Ga$_4$Al$_2$O$_9$ (space group P-3c1, #165)
functional: a search for surface states (r2SCAN)
theoretical semilocal surface band gap: 4.26 eV

Ag$_2$Zn(CO$_3$)$_2$ (space group R-3, #148)
functional: HSE06
theoretical least direct gap: 3.58 eV

MgGa$_2$GeN$_4$ (space group I-42m, #121)
functional: r²SCAN
mean electron effective mass: 0.22 m_e

Tb$_2$SnTe (space group I4$_1$/amd, #141)
functional: HSE06
remark: 4f moments left out
net magnetic moment: 0.0 μB/atom

Sc$_2$Rh$_3$Au$_3$ (space group P4mm, #99)
functional: r²SCAN
shear modulus: 68 GPa
Young's modulus: 180 GPa

Zr$_4$O (space group R-3, #148), (11-20)-oriented surface
functional: r²SCAN
surface energy: 1.9 J/m2

TiMnBe4 (space group F-43m), (111) surface
functional: RPBE
adsorption energy of whole N2 in RPBE: -1.68 eV

Zr13Zn2 (space group P-1)
functional: r²SCAN
shear modulus: 39 GPa
Young's modulus: 104 GPa

Y3CoO6 (space group Cmc21)
functional: r²SCAN
volume: 13 Å³/atom

Hf$_3$BN$_2$ (space group Immm, #71), isolated Al solute atom
functional: r²SCAN
heat of solution of Al: 2.40 eV
heat of solution of Al at saturation: 3.12 eV
change of volume by one atom of Al: -3.2 Å³

CdSnSbP (space group Cc, #9), Ga substituting for Sn
functional: a hydrogen-like model (on r2SCAN+rVV10's band mass)
remark: a hydrogen-like estimate
defect's deepest level, from the nearer band edge: 0.02 eV
Ga's acceptor level above the valence-band top: 0.02 eV

CsBiSiS$_4$ (space group P2$_1$/c, #14)
functional: r²SCAN
density: 4.05 g/cm³
energy above competing phases: -30 meV/atom
cohesive energy: 3.73 eV/atom
expt.: density 4.225 g/cm³ (monoclinic, 153 K, from X-ray cell)